DFT results

Calculations on the scission of the Si-N bond of Si(NH2)F2-NHSiH3 (a Si3N4 model cluster) by HF2⁻ in aqueous solution (plus 3 explicit H2O, etchant conc. 1 M, proceeding associatively) with DLPNO-CCSD(T)/CBS//B3LYP-D4 plus ωB97M-V/SMD solvation (remark: this method missed its lab check; ωB97M-V's Si-N barriers are far below those from measured etch rates) yield an effective activation Gibbs energy at 25 °C (maximum rise above the lowest preceding minimum, reactants included) of 37.3 kJ mol⁻¹ and a log10(k_Eyring/s⁻¹) per bond at 25 °C with 1 mol/L etchant of 6.3.

With ωB97M-V/C-PCM//B3LYP-D4, we obtain for the aqueous cleavage of the Si-O bond of Si(OSiH3)F2-OSiH3 (a cluster model of SiO2) by water (helped by NH4⁺) (plus 3 explicit H2O, etchant conc. 1 M, proceeding associatively) (remark: this method missed its lab check) an effective activation Gibbs energy at 25 °C (maximum rise above the lowest preceding minimum, reactants included) of 60.5 kJ mol⁻¹ and a log10(k_Eyring/s⁻¹) per bond at 25 °C with 1 mol/L etchant of 2.2.